We ran SCAN on S8 Sn3 Ti1 (R3̄m) and found that its calculated band gap is 0.76 eV.
We ran PET-OMAD-S (machine-learned potential) on a neutral Ag vacancy in L12 Ag3Au (Pm-3m) (32-atom cell, Au-rich) and found that its defect formation energy is 0.91 eV.